Computed values

Calculations on Ru(CO)2* dissociation into Ru(CO)* and CO* on Ru(0001) with harmonic transition-state theory on r2SCAN+rVV10//rev-vdW-DF2 (remark: the same calculation in rev-vdW-DF2 missed its lab check on barriers; a ligand is bound by another atom than usual) yield a log10(kf/s⁻¹) at 200 °C of 8.0, a log10(kf/s⁻¹) at 300 °C of 9.0 and a log10(kf/s⁻¹) at 400 °C of 9.7.
Calculations on the reaction RhCl* → Rh* + Cl* on Rh(100) with harmonic transition-state theory on optB88-vdW//rev-vdW-DF2 (remark: the same calculation in rev-vdW-DF2 missed its lab check on barriers) yield a log10(kf/s⁻¹) at 200 °C of 10.5, a log10(kf/s⁻¹) at 300 °C of 10.8, a log10(kf/s⁻¹) at 400 °C of 11.0 and a log10 of the reverse rate constant in s⁻¹ at 300 °C, per site at unit coverages of 9.4.
With harmonic transition-state theory on rev-vdW-DF2, we obtain for the reaction MoCp(CO)2(NO)* → Mo(cyclo[CCHCHCHCH])(CO)2(NO)* + H* on Mo(110) precovered with 9.1 CO per nm² (surface cell area 1.75 nm²) (remark: this method missed its lab check on clean surfaces' barriers; an adsorbed state may be short-lived; the barrier may be too high, as the path starts above the reactants' lowest state; the layer rearranges into a higher form than its reference, and a lower one may exist; may be too fast, as any rise to the separated fragments isn't counted) a log10(kf/s⁻¹) at 200 °C of -14.8, a log10(kf/s⁻¹) at 300 °C of -10.0 and a log10(kf/s⁻¹) at 400 °C of -6.7.
With harmonic transition-state theory on optB88-vdW//rev-vdW-DF2, we obtain for the reaction CF2* → CF* + F* on Ir(100) (remark: the same calculation in rev-vdW-DF2 missed its lab check on barriers) a log10(kf/s⁻¹) at 200 °C of 8.6, a log10(kf/s⁻¹) at 300 °C of 9.3, a log10(kf/s⁻¹) at 400 °C of 9.9 and a log10 of the reverse rate constant in s⁻¹ at 300 °C, per site at unit coverages of 3.5.